First-principles data

HSE06 predicts that an O vacancy near the interface of amorphous La2O3 on amorphous HfO2 (5.2 Å into the amorphous HfO2 from interface 2, at a site bonded to 3 Hf) (remark: one site in one model; shallow levels aren't counted; includes a wider rearrangement of the stack; a lower structure may be missing) has a stable charge state at the VBM of amorphous La₂O₃ of 2 e and a stable charge q with the Fermi energy at the amorphous La₂O₃ conduction-band edge of -2 e.